Calculations on the neutral Ta vacancy (VTa) (next to 12 Co, 3 Ta and 1 W) in Co₈WNbTa₂ [P3m1] (36 atoms/cell) with DFT-PBEsol yield a N(E) within ~0.4 eV of E_F of 1.399 states/eV per atom, a spin polarization near the Fermi level of -7.38 %, a net spin magnetization integrated over the cell of 10.02 μ_B and a max. atomic spin moment m_s of 0.645 μ_B.
With DFT-HSE06, we obtain for As at the Ge position (AsGe) (next to 1 Ge, 1 Si and 2 Sn) in Sn₃Ge₃Si₄ [Cm] (1-in-9 replacement) (remark: doubtful: it includes the strain energy of another functional's geometry) a ΔE_sub of 0.56 eV.
Calculations on Mn₂AsSb(112̄0) surface [P6̄m2] (thickness t = 5.6 Å) with PBEsol+DMFT yield a largest lasting magnetic moment of any d shell in the paramagnetic regime of 3.740 μ_B and a max. instantaneous d moment of 3.854 μ_B.
Calculations on Ba₆As₄BiSb [P31m] with r²SCANh (remark: doubtful: it includes the strain energy of another functional's geometry) yield a mixing energy relative to Ba₃As₂Bi and Ba₃As₂Sb in the P6̄2m structure of 0.612 meV per atom.
Calculations on B₅N₄P [I4̄] with DFT-PBEsol yield a bulk elastic modulus of 308 GPa.
With DFT-r2SCAN, we obtain for BeGeAs₂(110) surface [I4̄2d] (thickness t = 3.8 Å) a γ_surf of 0.74 J/m².
With Hartree-Fock, we obtain for Te at the Ga position (TeGa) in rhombohedral GaLaO₃ (1-in-6 replacement) a net spin magnetization integrated over the cell of 1 μ_B and a max. atomic spin moment m_s of 0.621 μ_B.
With DFT-HSE06, we obtain for the (001) surface of IrAg2Zn8 [Immm] (5.7 Å film) a WF of 3.91 eV.
Calculations on Zn at the Ag position (ZnAg) in CdAg₂SiS₂Se₂ [C2] (1-in-8 replacement) with DFT-HSE06 (remark: doubtful: it includes the strain energy of another functional's geometry) yield a ΔE_sub of 0.58 eV.
Calculations on a neutral H interstitial defect (Hᵢ) in Hf₆N₅ [C2/m] (33 atoms/cell) with DFT-PBEsol yield a N(E) within ~0.4 eV of E_F of 0.334 states/eV per atom.
Calculations on Au₂Nb(001) surface [I4/mmm] (thickness t = 12.1 Å) with rVV10+SOC (remark: doubtful) yield a N(E) within ~0.2 eV of E_F of 0.842 states/eV per atom.
With HISS, we obtain for the (001) surface of NaCuZrTe3 [Pnma] (5.4 Å film) a theoretical band gap of 1.53 eV.
With DFT-r2SCAN, we obtain for In at the Mo position (InMo) in MoP₂ [Cmc2₁] (In doping level: 25%) a N(E) within ~0.4 eV of E_F of 0.284 states/eV per atom.
With DFT-PBEsol, we obtain for In₇CrNi₈ [I4/mmm] (dopants close together) (remark: doubtful) a defect–defect interaction energy (negative if attractive) of 0.087 eV.
With SOGGA, we obtain for a thin (010)-oriented layer of Co₂IrW (approximately 9 Å in thickness, {10-10}-oriented in the parent hexagonal frame, rhodium in place of the outermost iridium) (remark: doubtful) a net magnetic moment μ of 0.29 μB/atom.
Calculations on ZnAcAsO(101) surface [P4/nmm] (thickness t = 3.8 Å) with DFT-PBEsol yield an electron affinity (EA) of 2.31 eV.